Computed values

formula	symmetry	functional	result
Ga2BiAs	P-4m2	r2SCAN+rVV10	optical absorption per unit volume of a small spherical particle in water between 400 and 700 nm 8.4 μm²/μm³; optical absorption per unit volume of a small spherical particle in water between 700 and 1350 nm 2.9 μm²/μm³
tetragonal perovskite TiSnO3	-	DFT-r2SCAN	V/N 13.3 Å³ per atom